DFT results

When InGa3Al2As2Sb4 in C2, no. 5 is calculated with MACE-MPA-0 (machine-learned potential) (remark: doubtful: the cell and its end members may not have kept one structure), the mixing enthalpy with respect to F222 In2AlAsSb2 and F222 Ga2AlAsSb2 is 3.386 meV atom⁻¹.